The (001) surface of stannite copper cadmium tin sulfide (outermost layer a half-occupied layer of Cu, subsurface 2 S) was studied in r²SCAN, where its E_surf equals 0.33 J/m².
Within r²SCAN, the (101) surface of YbPdAl (space group No. 62) (outermost layer YbPd, subsurface Yb) is found to have an E_surf of 1.05 J/m².
The (001) surface of CaFeO2Cl (space group No. 12) (outermost layer Cl, subsurface Ca) was studied in r2SCAN+U, where its E_surf equals 0.36 J/m².
Within r²SCAN, the (101) surface of Os2Al3 (space group No. 139) (outermost layer a half-occupied layer of Al, subsurface Al and Os) is found to have an E_surf of 2.70 J/m².
The (100) surface of CrF5 (space group Pbcm) (ending in F over 2 F) was studied in r2SCAN+U+rVV10, where its E_surf equals 0.12 J/m².
The (010) surface of KEr(SO4)2 (potassium erbium double sulfate) (space group No. 14) (outermost layer O, subsurface K) was studied in r²SCAN, where its E_surf equals 0.22 J/m².
The (100) surface of HoRh (space group No. 221) (outermost layer a half-occupied layer of Ho, subsurface Rh) was studied in r²SCAN, where its E_surf equals 1.83 J/m².
The (10-14) surface of HfNbC2 (space group No. 166) (outermost layer HfNbC2, subsurface HfNbC2) was studied in r²SCAN, where its E_surf equals 1.67 J/m².
The (110) surface of Sr3Ir4In4 (space group No. 217) (outermost layer a half-occupied layer of Sr, subsurface In) was studied in r²SCAN, where its E_surf equals 1.08 J/m².
Within r²SCAN, the (10-10) surface of CsSb(PO4)2 (space group No. 147) (outermost layer O (out of PO2), subsurface PO (out of PO2) and O) is found to have an E_surf of 0.59 J/m².
Within r2SCAN+rVV10, the (001) surface of ThNI (thorium nitride iodide) (space group No. 129) (outermost layer I, subsurface Th) is found to have an E_surf of 0.15 J/m².
The (021) surface of Ti5B6 (space group No. 65) (outermost layer a half-occupied layer of Ti, subsurface Ti, Ti and B) was studied in r²SCAN, where its E_surf equals 3.82 J/m².
The (510) surface of Sc5O2 (space group No. 15) (outermost layer O, subsurface 5 Sc) was studied in r²SCAN, where its E_surf equals 1.17 J/m².
Within r²SCAN, the (001) surface of PrNi2P2 (space group No. 139) (outermost layer a half-occupied layer of Pr, subsurface P) is found to have an E_surf of 1.29 J/m².
Within r²SCAN, the (10-10) surface of C14 Laves phase TiCr2 (outermost layer Ti2Cr, subsurface 2 Cr) is found to have an E_surf of 3.06 J/m².
Within r²SCAN, the (001) surface of K2SnCl4·H2O (space group No. 62) (outermost layer 2 Cl, subsurface 2 K) is found to have an E_surf of 0.23 J/m².
The (100) surface of BiIrS (space group No. 198) (outermost layer BiS, subsurface Ir) was studied in r²SCAN, where its E_surf equals 0.99 J/m².
Within r²SCAN, the (10-11) surface of K2Pb(OH)6 (potassium hexahydroxoplumbate(IV)) (space group No. 148) (outermost layer H, subsurface O) is found to have an E_surf of 0.30 J/m².
Within r²SCAN, the (11-1) surface of ZrTaO4 (space group No. 14) (outermost layer O, subsurface ZrTaO2) is found to have an E_surf of 0.88 J/m².
Within r²SCAN, the (001) surface of tetragonal Ruddlesden-Popper Sr3Hf2O7 (space group I4/mmm) (ending in O over Sr) is found to have an E_surf of 0.93 J/m².
Within r²SCAN, the (102) surface of chalcopyrite CuBSe2 (space group No. 122) (outermost layer Se, subsurface Cu2B2Se2) is found to have an E_surf of 0.38 J/m².
The (210) surface of rocksalt sodium bromide (outermost layer a half-occupied layer of NaBr, subsurface NaBr) was studied in r2SCAN+rVV10, where its E_surf equals 0.35 J/m². Measurements on NaBr (Fm-3m) find a surface energy of 0.178 J/m² ((001) face, extrapolated to 0 K, cleavage or contact angle).
The (101) surface of BaZn2Sb2 (space group Pnma) (ending in Zn (out of BaZn) over Ba (out of BaZn) and Sb) was studied in r2SCAN+rVV10, where its E_surf equals 0.65 J/m².
Within r2SCAN+rVV10, the (001) surface of Hf3Te2 (space group No. 139) (outermost layer Te, subsurface Hf) is found to have an E_surf of 0.23 J/m².